DFT results

Task: estimate the r²SCAN result for Ca2Ni15Zn2 (R-3m).
Answer: shear elastic modulus 71.2 GPa, Young's modulus 184 GPa, Poisson coefficient 0.29, D_calc 7.59 g/cm^3, bulk modulus B 147 GPa and universal anisotropy factor AU 0.11

Task: estimate the r²SCAN+U result for Tl3Cd2VF9 (P-3m1).
Answer: electron effective mass m* 0.54 m_e

Task: estimate the r²SCAN result for Ti8CO4 (P-4m2).
Answer: σ_abs/V for a small spherical nanoparticle in water at λ = 400–700 nm 17 μm²/μm³ and σ_abs/V for a small spherical nanoparticle in water at λ = 700–1350 nm 4.4 μm²/μm³

Task: estimate the r²SCAN+rVV10 result for CsTl2PuI6 (P1).
Answer: energy above hull (E_hull) 53 meV/atom, E_coh per atom 2.97 eV atom⁻¹, D_calc 5.27 g/cm^3 and spin-orbit-corrected formation energy per atom -1.124 eV atom⁻¹

Task: estimate the r²SCAN result for Sc2Pd (Fd-3m).
Answer: unscreened free-carrier plasma energy ħω_p 1.04 eV, lowest plasmon energy ħω_pl 11.25 eV, αs (opaque sample) 46 %, luminous transmittance T_lum for a 10 nm thin film 25 % and average interband dielectric loss factor ε″ over the 800–2500 nm band 36

Task: estimate the r²SCAN result for Ca2MgWO6 (C2/m).
Answer: shear elastic modulus 82.7 GPa, Young's modulus 209 GPa, Poisson coefficient 0.27, D_calc 5.49 g/cm^3, bulk modulus B 148 GPa and universal anisotropy factor AU 0.11

Task: estimate the r²SCAN result for YHfCu4 (P4/mmm).
Answer: average interband dielectric loss factor ε″ over the 800–2500 nm band 24

Task: estimate the r²SCAN result for A15 Nb3Te (remark: metallic, and in good metals electrons carry most of the heat).
Answer: electronic heat conductivity λe at 300 K by the Wiedemann–Franz–Lorenz law 22 W/(m K), bulk/shear modulus ratio 1.91, P-wave velocity VP 5.70 km s⁻¹, transverse acoustic velocity 3.16 km s⁻¹, mean sound speed 3.52 km s⁻¹, Debye temperature (ΘD) 398 K and κph,min 0.96 W/(m K)